Simulation summary

Calculations on NbO(SeO₃)F (P2₁/c, No. 14) with r²SCAN+rVV10 yield a volume of 14 Å³ per atom. Calculations on Nb₃MoMn₈Sn₄ (Pm3̄m, No. 221) with r²SCAN yield a formation energy of -0.1 eV per atom.